DFT results

Compound  Symmetry  Theory  Formation energy [eV/atom]
Al3Co4Fe  Im-3m, no. 229  revTPSS  -0.46